1. reaction Rh(EtCp)(CO)2* + O* → Rh(cyclo[C(CHCH3)CHCHCHCH])(CO)2* + OH* on Rh(111) precovered with 7.6 O per nm², slab area 1.57 × 10⁻¹⁴ cm² per cell: harmonic transition-state theory on rev-vdW-DF2 (remark: this method missed its lab check on clean surfaces' barriers; the layer rearranges into a higher form than its reference, and a lower one may exist; the layer has a lower arrangement that the search missed; the search may have missed a lower arrangement of the layer; may be too fast, as any rise to the separated fragments isn't counted) log₁₀(k1/s⁻¹), forward step, per site with θ = 1 for each adsorbed reactant, T = 200 °C 6.8, log₁₀(k1/s⁻¹), forward step, per site with θ = 1 for each adsorbed reactant, T = 300 °C 7.8, log₁₀(k1/s⁻¹), forward step, per site with θ = 1 for each adsorbed reactant, T = 400 °C 8.5
2. the reaction HCOOH* → HCOO* + H* on Ir(111) precovered with 3.1 acac per nm², 1.61 nm² cell, acac: acetylacetonate: harmonic transition-state theory on optB88-vdW//rev-vdW-DF2 (remark: the same calculation in rev-vdW-DF2 missed its lab check on clean surfaces' barriers; the layer rearranges into a lower form than its reference; the layer has a lower arrangement that the search missed; counts from the reactant's rearranged layer; the top may be too high, as its layer is in a higher form than the reactant's; the search may have missed a lower arrangement of the layer) lg(k_fwd/s⁻¹) at 200 °C 3.6, lg(k_fwd/s⁻¹) at 300 °C 5.0, lg(k_fwd/s⁻¹) at 400 °C 6.0
3. reaction NiCl2* + SiI3* → NiCl* + SiClI3* on Ni/Si-terminated NiSi(010) (axes b < a < c): harmonic transition-state theory on r2SCAN+rVV10//rev-vdW-DF2 (remark: the same calculation in rev-vdW-DF2 missed its lab check on barriers; an adsorbate has partly split; a reactant or product has no intact minimum; further bonds break past the saddle) log₁₀(k1/s⁻¹), forward step, per site with θ = 1 for each adsorbed reactant, T = 200 °C 9.6, log₁₀(k1/s⁻¹), forward step, per site with θ = 1 for each adsorbed reactant, T = 300 °C 10.1, log₁₀(k1/s⁻¹), forward step, per site with θ = 1 for each adsorbed reactant, T = 400 °C 10.5
4. adsorbed AlH(CH3)2 → adsorbed Al(CH3)2 + adsorbed H on Al/Ni-terminated NiAl(110) bearing 2.4 acac ligands per nm², 1.64 nm² cell, acac: acetylacetonate: harmonic transition-state theory on optB88-vdW//rev-vdW-DF2 (remark: the same calculation in rev-vdW-DF2 missed its lab check on clean surfaces' barriers; an adsorbed state may be short-lived) lg(k_fwd/s⁻¹) at 200 °C 12.9, lg(k_fwd/s⁻¹) at 300 °C 13.0, lg(k_fwd/s⁻¹) at 400 °C 13.0
5. CH2NC–H bond-breaking step CH3NC* → CH2NC* + H* on Ni-terminated δ-Ni2Si(100) (b < a < c) with 15.3 Si nm⁻² preadsorbed, slab area 1.05 × 10⁻¹⁴ cm² per cell: harmonic transition-state theory on rev-vdW-DF2 (remark: this method missed its lab check on clean surfaces' barriers; the barrier may be too high, as the path starts above the reactants' lowest state; the surface itself rearranges) lg(k_fwd/s⁻¹) at 200 °C 2.4, lg(k_fwd/s⁻¹) at 300 °C 4.3, lg(k_fwd/s⁻¹) at 400 °C 5.6, log10 of the reverse rate coefficient in s⁻¹ per surface site at 300 °C, for unit coverages of the reacting species 4.5
6. WOF4* dissociation into WF4* and O* on the Si-terminated (112) surface of tetragonal WSi2 with 5.6 preadsorbed I atoms per nm², slab area 1.24 × 10⁻¹⁴ cm² per cell: harmonic transition-state theory on RPBE//rev-vdW-DF2 (remark: the surface itself rearranges; the layer has a lower arrangement that the search missed; the layer rearranges into a higher form than its reference, and a lower one may exist; may include a further rebuilding of the surface; DFT didn't follow the whole path; may be too fast, as any rise to the separated fragments isn't counted; the reactant is unbound in this method, so this means little) lg(k_fwd/s⁻¹) at 200 °C -29.1, lg(k_fwd/s⁻¹) at 300 °C -22.0, lg(k_fwd/s⁻¹) at 400 °C -16.9
7. the reaction Ru(acac)2(CO)2* → Ru(CH3C(O)CHC(CH2)O)(acac)(CO)2* + H* on Ru(10-15) precovered with 1.2 acac per nm², 1.69 nm² cell, acac: acetylacetonate: harmonic transition-state theory on r2SCAN+rVV10//rev-vdW-DF2 (remark: the same calculation in rev-vdW-DF2 missed its lab check on clean surfaces' barriers; may be too fast, as any rise to the separated fragments isn't counted) lg(k_fwd/s⁻¹) at 200 °C 11.7, lg(k_fwd/s⁻¹) at 300 °C 11.8, lg(k_fwd/s⁻¹) at 400 °C 11.9
8. loss of the cyclo-C(CH2)CHCHCHCH ligand from Pt(cyclo-C(CH2)CHCHCHCH)(CH3)3* to the Pt(111) surface, leaving Pt(CH3)3*: harmonic transition-state theory on rev-vdW-DF2 (remark: this method missed its lab check on barriers; an adsorbate's ring lies on the surface, and has nearly left its metal) lg(k_fwd/s⁻¹) at 200 °C 12.4, lg(k_fwd/s⁻¹) at 300 °C 12.4, lg(k_fwd/s⁻¹) at 400 °C 12.5